{"compound": "InGaZnO4 in the amorphous phase", "system": "In atom (bonded to 5 O; 2.93 Å from the defect) at an O vacancy (charge 0; the missing O was bonded to 1 In, 1 Ga and 2 Zn; nearest metals Zn at 1.5 Å, Ga at 2.0 Å, Zn at 2.3 Å, In at 2.9 Å and Ga at 3.3 Å)", "method": "HSE06 on r2SCAN geometries", "remark": "such values missed their lab check, which had only other elements; a learned potential made the glass", "C_Q (e²qQ/h) of ¹¹⁵In [MHz]": 246}